We ran r²SCAN+rVV10 on the (100) monoclinic Ge4SiS6 surface in No. 9 (terminated by GeS over S, from the bulk band edges) and found that its ionization energy is 5.62 eV.
We ran HSE06 on the (110) tetragonal silver zinc aluminum telluride AgZn2AlTe4 surface in No. 121 (terminated by AgAlTe2 over Te, from the bulk band edges) and found that its ionization energy is 5.59 eV.
When the (001) orthorhombic rubidium silver chloride Rb2AgCl3 surface in No. 62 (terminated by Rb over Cl, from the bulk band edges) is calculated with r²SCAN+rVV10, the ionization energy is 5.41 eV.
We ran HSE06 on a (10-10) slab of hexagonal CaAl12O19 (calcium hexaluminate) in No. 186 (terminated by Ca (out of CaAl6O2) over O, a half layer of O, Al6O2 (out of CaAl6O2) and 2 O, from the bulk band edges) and found that its ionization energy is 7.19 eV.
We ran r²SCAN on the (10-1) surface of α-LaS2 in P21/c (ending in La over S, from the bulk band edges) and found that its ionization energy is 4.65 eV.
We ran r²SCAN on the (001) tetragonal Zr3SiO8 surface in No. 121 (terminated by 2 O over ZrSi, from the bulk band edges) and found that its ionization energy is 7.90 eV.
When the (102) tetragonal La2Zn2SbAsO2 surface in No. 99 (terminated by Zn over O and As, from the bulk band edges) is calculated with HSE06, the ionization energy is 4.01 eV.
When the (001) orthorhombic strontium silver titanium sulfide SrAg2TiS4 surface in No. 23 (terminated by Ag over 2 S, from the bulk band edges) is calculated with r²SCAN, the ionization energy is 4.81 eV.